First-principles data

Co₈Mn₄Pb₃Si in #166 by GGA-PBEsol => mean density of states in a window of roughly ±0.4 eV centred on E_F 0.488 states/eV per atom, spin polarization around the Fermi energy 36.42 %, maximum atom-resolved spin moment 3.251 Bohr magnetons
Sr3Ag2Zn2Sb4 in P-3m1 by GGA-PBEsol => mean density of states in a window of roughly ±0.4 eV centred on E_F 0.113 states/eV per atom, G_VRH 22.74 GPa, isotropic Young's modulus in the Voigt–Reuss–Hill (VRH) scheme 58.92 GPa, stiffness matrix element C11 102.4 GPa, stiffness matrix element C12 42.42 GPa, stiffness matrix element C13 26.91 GPa
La₂Pt in #62 by vdW-DF2 => mean density of states in a window of roughly ±0.4 eV centred on E_F 1.052 states/eV per atom
Ag12Bi3Sn in P4/mmm by BLYP => mean density of states in a window of roughly ±0.4 eV centred on E_F 0.320 states/eV per atom